Calculated properties

GGA-PBEsol predicts that TaNbO5 in P2_1/m, #11 (under biaxial strain of -3% in the (001) plane) has a conduction-band effective mass of 0.40 m_e.
revTPSS gives Ge3Si11 in R3m (-0.5% uniaxial strain along [0001]) (remark: doubtful: the gap is so narrow that the bands may be inverted) a conduction-band effective mass of 0.27 m_e.
GGA-PBE gives Pb2ZrSnO6 in Amm2, #38 (under biaxial strain of +2% in the (001) plane) a conduction-band effective mass of 0.34 m_e.
GGA-PBEsol predicts that MgZnSn4O10 in Amm2, #38 (under biaxial strain of +2% in the (001) plane) has a conduction-band effective mass of 0.24 m_e.
PBE+D3(BJ) predicts that InAlS3 in Cm (-3% uniaxial strain along [010]) has a conduction-band effective mass of 0.40 m_e.
r²SCAN gives Cs2ClBr in P4/mmm, #123 (under biaxial strain of +3% in the (001) plane) a conduction-band effective mass of 0.35 m_e.
GGA-PBEsol predicts that Li6SbAsO8 in P2, #3 has a conduction-band effective mass of 0.60 m_e.
GGA-PBEsol predicts that NaAuF4 in I4/mcm, #140 (remark: doubtful) has a conduction-band effective mass of 2.32 m_e.